DFT results

- Y5Sc4Rh4 (I4/m, no. 87): r2SCAN atomic volume 22.8 Å3/atom
- NiGaSnSiO6 (R3): r²SCAN+rVV10 (remark: doubtful: it includes the strain energy of another functional's geometry) ΔHf -1.89 eV/atom
- Y4Rh3Bi8 (P-4m2): r2SCAN a 4.574 Å, unit-cell parameter c 18.82 Å
- Mn2CoAl (F-43m, no. 216), lithium replacing cobalt, on 1 of 8 sublattice sites: PBEsol (remark: doubtful) total spin magnetic moment of the cell 14 μ_B, max. atomic spin moment ms 2.410 μ_B
- Zr4AsS5 (C2/m): LDA (remark: doubtful: it includes the strain energy of another functional's geometry) ΔHf -1.66 eV/atom
- La2YIn3Se5S (P1, no. 1): SevenNet-l3i5 (machine-learned potential) atomic volume 31.3 Å3/atom
- Ge2Si5C (Cm, no. 8): r²SCAN+D3(BJ)-ATM+SOC near-Fermi-level density of states (DOS, window half-width ≈ 0.4 eV) 0.055 states/eV per atom
- CaY2Cu (110) (P4/mmm, no. 123), 4.9 Å thin film: HSEsol+SOC (remark: doubtful: it includes the strain energy of another functional's geometry) surface energy 0.83 J/m2
- Cd5Pb3S2Se2Te4 (Fmmm, no. 69): PET-OMAD-S (machine-learned potential) (remark: doubtful: the cell and its end members may not have kept one structure) energy relative to the composition-weighted average of Pb4SSeTe2 and Cd4SSeTe2 in their Pmmm forms 39.66 meV/atom
- Ti3AlC (C2/m, no. 12), antimony replacing titanium, on 1 of 21 sublattice sites: PET-OMat-S (machine-learned potential) substitution energy E_sub 3.76 eV
- SrNiGe2 (R-3m): r²SCAN+rVV10 ΔHf -0.55 eV/atom
- VNiGa (I4mm, no. 107), neutral vanadium-on-nickel antisite, cell size N_atoms = 27: PBEsol+DMFT long-time d-shell moment in the paramagnet (maximum over sites) 0.925 μ_B, maximum equal-time d-shell moment 2.046 μ_B
- Cs2AuSb (Cmcm, no. 63), neutral antimony-on-gold antisite, cell size N_atoms = 32: HSE06 calculated max. energy gap near EF 1.187 eV, calculated E_LUMO − E_HOMO 1.187 eV
- Mg2TiRh4In (P4/mmm), Sn substituting for In, 1 in 4: TM near-Fermi-level density of states (DOS, window half-width ≈ 0.4 eV) 0.260 states/eV per atom
- K2CaSn2S4 (C2/m), (100) surface, 19.5 Å film: r2SCAN calculated Eg 1.43 eV
- Hf2CSb (R-3m, no. 166), germanium replacing antimony, on 1 of 7 sublattice sites: r2SCAN a 3.412 Å, unit-cell parameter c 20.70 Å, ⟨d⟩ from the doped site to its 12 NNs 3.176 Å, relative change in mean atomic volume -1.174 %